Simulation summary

Compound, Symmetry, Case, Method, PL band width W(300 K) for hole capture by the +1 state [eV]
cubic carbon, No. 227, substitutional tellurium (Te_C), DFT-HSE06, 0.58